Q: What does GGA-PBEsol give for the (001) facet of protactinium(IV) chloride (PaCl4) [I41/amd] (slab thickness = 11.2 Å)?
A: The surface energy γ is 0.14 J/m2.